DFT results

r²SCAN gives BaGa2O4 [Cmc21, orthorhombic] a root-mean-square displacement of Ba along one axis at 298 K of 0.091 Å, a root-mean-square displacement of Ga along one axis at 298 K of 0.078 Å and a root-mean-square displacement of O along one axis at 298 K of 0.104 Å.